We ran r2SCAN+rVV10 on a vacuum-separated Hf₀.₅Zr₀.₅O₂ (111) slab containing 5 cation planes and constructed from the nonpolar orthorhombic structure (space group Pbcn) (indexed with a = 4.9 Å, b = 5.7 Å, c = 5.2 Å, alternating Hf/Zr planes, -1.5% in-plane biaxial strain, unpassivated) (remark: not checked against measurements; it may have no barrier to the lower form; only metastable) and found that its effective coordination number CN_eff for cation plane 1, starting from the surface with positive polarization charge is 5.4, its effective coordination number CN_eff for cation plane 2, starting from the surface with positive polarization charge is 6.3, its effective coordination number CN_eff for cation plane 3, starting from the surface with positive polarization charge is 6.2, its effective coordination number CN_eff for cation plane 4, starting from the surface with positive polarization charge is 5.7 and its effective coordination number CN_eff for cation plane 5, starting from the surface with positive polarization charge is 5.1.

When a vacuum-separated HfO₂ (011) slab containing 8 cation planes and constructed from the nonpolar orthorhombic structure (space group Pbcn) (orientation given for a 4.9 × 5.7 × 5.2 Å bulk cell, each surface carrying 2 adsorbed H₂O per 38 Å²) is calculated with r2SCAN+rVV10 (remark: not checked against measurements; sensitive to the arrangement of H), the effective CN in cation plane 1, counted from the surface of higher vacuum energy is 5.2, the effective CN in cation plane 2, counted from the surface of higher vacuum energy is 5.8, the effective CN in cation plane 3, counted from the surface of higher vacuum energy is 5.9, the effective CN in cation plane 4, counted from the surface of higher vacuum energy is 5.9, the effective CN in cation plane 5, counted from the surface of higher vacuum energy is 5.9 and the effective CN in cation plane 6, counted from the surface of higher vacuum energy is 5.9.